DFT results

[r2SCAN+U] CuVO3 (C2/c): density = 4.51 g/cm³, energy above competing phases = 49 meV/atom
[DFT (r2SCAN)] Ba5Mg19Ge12 (P-62m): density = 3.96 g/cm³, energy above competing phases = -12 meV/atom, cohesive energy = 2.96 eV/atom, states at Fermi level = 0.04 per eV per atom
[r2SCAN+rVV10] ordered HfGeTe0.5Se0.5 (P4mm): density = 9.54 g/cm³, energy above competing phases = 20 meV/atom, cohesive energy = 5.38 eV/atom, states at Fermi level = 0.09 per eV per atom
[DFT (r2SCAN)] CaNi5 (Cmcm): density = 6.42 g/cm³, energy above competing phases = 74 meV/atom, cohesive energy = 4.23 eV/atom, states at Fermi level = 1.12 per eV per atom; vs experiment: CaNi5 (P6/mmm): density = 6.5 g/cm³
[r2SCAN+rVV10] K2NiF4-type barium orthoplumbate: density = 7.37 g/cm³, energy above competing phases = -21 meV/atom, cohesive energy = 4.97 eV/atom; vs experiment: density = 7.34 g/cm³ (tetragonal)
[r2SCAN+rVV10] Rb2PbSe3 (C2/m): density = 4.62 g/cm³, cohesive energy = 3.03 eV/atom
[DFT-LDA] NiIrPt (P-3m1): density = 18.92 g/cm³, energy above competing phases = 43 meV/atom, states at Fermi level = 1.37 per eV per atom
[r2SCAN+rVV10] Td-tungsten(IV) telluride: density = 9.20 g/cm³, energy above competing phases = -70 meV/atom, cohesive energy = 4.55 eV/atom, states at Fermi level = 0.13 per eV per atom; vs experiment: density = 9.43 g/cm³
[r2SCAN+rVV10] AgNiVO4 (P4122): density = 5.97 g/cm³, energy above competing phases = 54 meV/atom, cohesive energy = 5.16 eV/atom
[DFT (r2SCAN)] Zr2Ta4InC4Sb (P3m1): density = 10.88 g/cm³, cohesive energy = 7.21 eV/atom, states at Fermi level = 0.26 per eV per atom
[DFT (r2SCAN)] Cd2ZnBeSe4 (Pmn21): density = 5.33 g/cm³, cohesive energy = 2.99 eV/atom
[r2SCAN+rVV10] alpha-SnO (P4/nmm): density = 6.52 g/cm³, energy above competing phases = 39 meV/atom, cohesive energy = 4.58 eV/atom; vs experiment: density = 6.446 g/cm³ (tetragonal), cohesive energy = 837.1 kJ/mol (atomisation enthalpy at 298 K)